Simulation summary

When ordered ZrCuGe0.5Si0.5As in P-4m2 is calculated with HSE, the density of states within about 0.2 eV of the Fermi level is 0.100 states/eV per atom.

When ReIr5 in Cmmm (-1.5% equibiaxial strain in (001)) is calculated with WC, the density of states within about 0.2 eV of the Fermi level is 0.765 states/eV per atom.

We ran LDA+SOC on ZrMoSeTe3 in P3m1 and found that its density of states within about 0.2 eV of the Fermi level is 0.361 states/eV per atom.

When CdLa3O in Pm-3m (uniaxial strain ∥ [110]: +2%) is calculated with r²SCAN (remark: doubtful), the density of states within about 0.2 eV of the Fermi level is 0.633 states/eV per atom.

When CoAgCu3 in R3m is calculated with vdW-DF-C09, the density of states within about 0.2 eV of the Fermi level is 0.607 states/eV per atom, the spin polarisation near the Fermi level is -50.40 % and the largest spin moment on one atom is 1.622 μB.

When Si4CGe3 in Amm2 (under an applied pressure of 6 GPa) is calculated with r²SCAN, the density of states within about 0.2 eV of the Fermi level is 0.055 states/eV per atom.

When TiPtS2Se2 in P-3m1 (under an applied pressure of 4.5 GPa) is calculated with rVV10, the density of states within about 0.2 eV of the Fermi level is 0.244 states/eV per atom.

When Ti2CuPd5 in I4/mmm (-2.4% equibiaxial strain in (001)) is calculated with TASK, the density of states within about 0.2 eV of the Fermi level is 0.647 states/eV per atom, the spin polarisation near the Fermi level is 90.39 % and the largest spin moment on one atom is 0.645 μB.

When Ca2YGa3 in P4/mmm is calculated with GGA-PBEsol, the density of states within about 0.2 eV of the Fermi level is 0.429 states/eV per atom, the shear modulus (Hill average) is 35.50 GPa, the Young's modulus (Hill average) is 85.94 GPa, the elastic constant C11 is 78.14 GPa, the elastic constant C12 is 36.05 GPa and the elastic constant C13 is 34.81 GPa.

We ran HISS on LaAl3 in Pm-3m (remark: doubtful) and found that its density of states within about 0.2 eV of the Fermi level is 0.339 states/eV per atom and its mean Fermi velocity is 7.959 10⁵ m/s.

We ran DFT-LDA on NbMoB2 in Amm2 and found that its density of states within about 0.2 eV of the Fermi level is 0.395 states/eV per atom and its mean Fermi velocity is 5.422 10⁵ m/s.

When Ca2AgSi in Fm-3m is calculated with HSE, the density of states within about 0.2 eV of the Fermi level is 0.347 states/eV per atom, the mean Fermi velocity is 6.303 10⁵ m/s, the shear modulus (Hill average) is 22.64 GPa, the Young's modulus (Hill average) is 58.43 GPa, the elastic constant C11 is 60.31 GPa and the elastic constant C12 is 39.57 GPa.

When NbZnI4 in C2/m is calculated with r²SCAN+D3(BJ), the density of states within about 0.2 eV of the Fermi level is 0.739 states/eV per atom.

We ran v2-sregTM on Fe5Ir in Cmmm and found that its density of states within about 0.2 eV of the Fermi level is 0.637 states/eV per atom, its spin polarisation near the Fermi level is 20.81 % and its largest spin moment on one atom is 2.688 μB.

We ran DFT-LDA on ZrZn2 in P-62m (remark: doubtful: the average over energy may be far from the value at the Fermi level itself, and can even change the other way) and found that its density of states within about 0.2 eV of the Fermi level is 0.393 states/eV per atom.

We ran vdW-DF-cx on AgZn4 in C2/m and found that its density of states within about 0.2 eV of the Fermi level is 0.260 states/eV per atom, its Drude plasma energy (mean over directions) is 8.495 eV and its resistivity times mean free path, ρλ (mean over directions) is 9.329 10⁻¹⁶ Ω m².

When YRu2P2 in I4/mmm ([100]–[001] shear strain: +1.12%) is calculated with r²SCAN+SOC, the density of states within about 0.2 eV of the Fermi level is 0.358 states/eV per atom.

We ran rMS-RPBEl on Ni2Al in Cmc21 and found that its density of states within about 0.2 eV of the Fermi level is 0.740 states/eV per atom.

We ran r²SCAN on Ti4Pd in I4/mmm and found that its density of states within about 0.2 eV of the Fermi level is 1.278 states/eV per atom.

When Nb2Pd in I4/mcm is calculated with WC, the density of states within about 0.2 eV of the Fermi level is 1.118 states/eV per atom.

We ran r²SCAN on CaScCu2Ga2 in P-3m1 and found that its density of states within about 0.2 eV of the Fermi level is 0.427 states/eV per atom, its Drude plasma energy (mean over directions) is 4.458 eV, its Drude plasma energy (in the basal plane) is 4.767 eV, its Drude plasma energy (along c) is 3.767 eV, its resistivity times mean free path, ρλ (mean over directions) is 15.92 10⁻¹⁶ Ω m² and its resistivity times mean free path, ρλ (in the basal plane) is 14.42 10⁻¹⁶ Ω m².

We ran r²SCAN on LiNaHgF6 in P312 and found that its density of states within about 0.2 eV of the Fermi level is 0.881 states/eV per atom.

When Sr2CuO4 in I4/mmm (under an applied pressure of 4 GPa) is calculated with SCAN+rVV10, the density of states within about 0.2 eV of the Fermi level is 0.300 states/eV per atom.

When C49 TiSi2 (-2% equibiaxial strain in (100)) is calculated with HSE, the density of states within about 0.2 eV of the Fermi level is 0.197 states/eV per atom, the energy relative to the unstrained cell is 10.70 meV/atom and the mean in-plane stress, positive in tension is -6.275 GPa.

When IrSn2 in Fm-3m is calculated with vdW-DF-cx, the density of states within about 0.2 eV of the Fermi level is 0.451 states/eV per atom and the mean Fermi velocity is 7.444 10⁵ m/s.

When ordered Sn0.5Ge0.25Si0.25 in Pmm2 is calculated with GGA-PBEsol, the density of states within about 0.2 eV of the Fermi level is 0.070 states/eV per atom, the shear modulus (Hill average) is 31.26 GPa, the Young's modulus (Hill average) is 78.99 GPa, the Poisson's ratio (Hill average) is 0.263, the Vickers hardness (empirical estimate) is 4.720 GPa and the longitudinal speed of sound in a polycrystal is 4.380 km/s.

We ran DFT-LDA on Ta3ZrVN5 in P3m1 (using the Ta3NbVN5 cell parameters) and found that its density of states within about 0.2 eV of the Fermi level is 0.230 states/eV per atom.

We ran GGA-PBEsol on InSnSb in F-43m (using the AgSnSb cell parameters) and found that its density of states within about 0.2 eV of the Fermi level is 0.579 states/eV per atom and its mean Fermi velocity is 11.19 10⁵ m/s.

We ran AM05 on W2VMo in Fm-3m (using the Nb2VMo cell parameters) and found that its density of states within about 0.2 eV of the Fermi level is 0.470 states/eV per atom and its mean Fermi velocity is 6.654 10⁵ m/s.

When PtTe5 in P2/m ([010]–[100] shear strain: +3.38%) is calculated with PBEsol+SOC, the density of states within about 0.2 eV of the Fermi level is 0.292 states/eV per atom.

When W3Zn in Pm-3n (on the lattice of Nb3Zn) is calculated with HSEsol, the density of states within about 0.2 eV of the Fermi level is 0.280 states/eV per atom.

We ran GGA-PBEsol on IrAg2CuAl4 in P3m1 (uniaxially strained by +1.6% along [11-20], zero transverse strain) and found that its density of states within about 0.2 eV of the Fermi level is 0.239 states/eV per atom, its energy relative to the unstrained cell is 2.560 meV/atom and its uniaxial stress, positive in tension is 3.194 GPa.